Calculated properties

r²SCAN run on Cu₂ScAlO₄ (P3) finished: mass density = 4.83 g/cc, energy relative to competing phases = 57 meV per atom, cohesive energy E_c = 5.73 eV per atom, Fermi-level density of states = 0.08 per eV per atom
r²SCAN run on Li₅CoO₄ (P2/c) finished: mass density = 3.38 g/cc, energy relative to competing phases = 90 meV per atom, cohesive energy E_c = 4.20 eV per atom
r²SCAN run on Sn₁₄Si₁₆Bi₅ (P-3), spin-unpolarized finished: mass density = 5.20 g/cc, cohesive energy E_c = 3.67 eV per atom
r²SCAN run on Ca3ScAlSb4 (P21) finished: mass density = 4.17 g/cc, energy relative to competing phases = 124 meV per atom, cohesive energy E_c = 3.59 eV per atom
r²SCAN run on MnGa₃ (P4₂/mnm) finished: mass density = 6.61 g/cc, energy relative to competing phases = 66 meV per atom, cohesive energy E_c = 3.03 eV per atom, Fermi-level density of states = 0.14 per eV per atom
r²SCAN run on Mn3GaAl5 (P4/nmm) finished: mass density = 4.77 g/cc, cohesive energy E_c = 3.63 eV per atom, Fermi-level density of states = 0.377 per eV per atom
r²SCAN run on Mn₃C₂ (Cmcm) finished: mass density = 6.83 g/cc, cohesive energy E_c = 4.96 eV per atom, Fermi-level density of states = 0.317 per eV per atom
r2SCAN+rVV10 run on ScSbSe₂ (P2₁/m) finished: mass density = 5.13 g/cc, energy relative to competing phases = 33 meV per atom, cohesive energy E_c = 4.37 eV per atom
r²SCAN run on CrRu₃Si₃ (Pnma) finished: mass density = 8.27 g/cc, energy relative to competing phases = 23 meV per atom, cohesive energy E_c = 5.74 eV per atom, Fermi-level density of states = 0.26 per eV per atom
r²SCAN run on Cr₇Ge (P4/nmm), spin-unpolarized finished: mass density = 7.82 g/cc, cohesive energy E_c = 3.30 eV per atom, Fermi-level density of states = 0.715 per eV per atom
r²SCAN run on Al₂RuO₆ (P4₂/mnm) finished: mass density = 4.91 g/cc, energy relative to competing phases = 50 meV per atom, cohesive energy E_c = 5.59 eV per atom, Fermi-level density of states = 0.21 per eV per atom
revTPSS run on Heusler Co₂FeGe finished: mass density = 9.02 g/cc, Fermi-level density of states = 0.53 per eV per atom
r2SCAN+U run on Ni3Fe6TeO15 (R3c) finished: mass density = 5.67 g/cc, energy relative to competing phases = 32 meV per atom
r2SCAN+U run on ScCrF₅ (Imma) finished: mass density = 2.55 g/cc, energy relative to competing phases = 68 meV per atom
r²SCAN run on CaSeO4 (Ima2) finished: mass density = 3.25 g/cc, energy relative to competing phases = 457 meV per atom, cohesive energy E_c = 4.02 eV per atom [experimental value: CaSeO4 (tetragonal, I41/a): density 3.93 g/cm³]
vdW-DF-cx run on orthorhombic SiS2 (Ibam) finished: mass density = 2.10 g/cc, energy relative to competing phases = 10 meV per atom [experimental value: density 2.02 g/cm³ (orthorhombic)]
r²SCAN run on WO2 (Pnma) finished: mass density = 10.95 g/cc, energy relative to competing phases = 220 meV per atom, cohesive energy E_c = 6.42 eV per atom, Fermi-level density of states = 0.22 per eV per atom [experimental value: WO2 (P21/c): cohesive energy 6.71 eV per atom (heats of formation); WO2 (δ, P21/c): density 10.82 g/cm³ (theoretical (X-ray) density)]
r2SCAN+rVV10 run on CuSc₂O₃(TeO₃) (Pbca) finished: mass density = 5.09 g/cc, energy relative to competing phases = 88 meV per atom, cohesive energy E_c = 5.62 eV per atom
r2SCAN+rVV10 run on Ni₂Sc₂Te₅ (Cm) finished: mass density = 6.35 g/cc, energy relative to competing phases = 66 meV per atom, cohesive energy E_c = 4.25 eV per atom, Fermi-level density of states = 0.31 per eV per atom
r²SCAN run on BaPdSc2O6 (Pnma) finished: mass density = 5.34 g/cc, energy relative to competing phases = 97 meV per atom, cohesive energy E_c = 5.79 eV per atom
r²SCAN run on VMn₇C₂ (P4/mmm) finished: mass density = 6.05 g/cc, cohesive energy E_c = 4.37 eV per atom, Fermi-level density of states = 0.352 per eV per atom
r2SCAN+U run on SrCo₂GeO₆ (P-31m), spin-unpolarized finished: mass density = 5.01 g/cc
r²SCAN run on RbYO₂ (R-3m) finished: mass density = 5.02 g/cc, energy relative to competing phases = -115 meV per atom, cohesive energy E_c = 5.59 eV per atom
r2SCAN+rVV10 run on ZnGa2As2 (P3m1) finished: mass density = 5.54 g/cc, energy relative to competing phases = 28 meV per atom, cohesive energy E_c = 3.10 eV per atom
r²SCAN run on Mg₇Mn₄AlH₂₄ (P-42m) finished: mass density = 2.74 g/cc, energy relative to competing phases = 28 meV per atom, cohesive energy E_c = 2.55 eV per atom
r2SCAN+rVV10 run on AgGaNb₂S₅ (P3m1) finished: mass density = 4.92 g/cc, energy relative to competing phases = 46 meV per atom, cohesive energy E_c = 4.89 eV per atom, Fermi-level density of states = 0.31 per eV per atom
r²SCAN run on BaSrIn₂Se₅ (P2₁/c) finished: mass density = 5.06 g/cc, energy relative to competing phases = 38 meV per atom, cohesive energy E_c = 3.84 eV per atom
r2SCAN+U run on monoclinic Li₂FeSiO₄ (P2₁/c) finished: mass density = 3.22 g/cc, energy relative to competing phases = -23 meV per atom
PBEsol run on Nb₃WC₄ (Pmmn) finished: mass density = 9.86 g/cc, energy relative to competing phases = 75 meV per atom, Fermi-level density of states = 0.35 per eV per atom
r2SCAN+U run on Ti₂RuO₆ (P2₁/c) finished: mass density = 5.12 g/cc, energy relative to competing phases = 21 meV per atom
r2SCAN+U run on Gd₃TiO₆ (Cmc2₁) finished: mass density = 7.27 g/cc, energy relative to competing phases = 78 meV per atom
r2SCAN+rVV10 run on AgGeSiTe₄ (C2/c) finished: mass density = 5.37 g/cc, energy relative to competing phases = 16 meV per atom, cohesive energy E_c = 3.21 eV per atom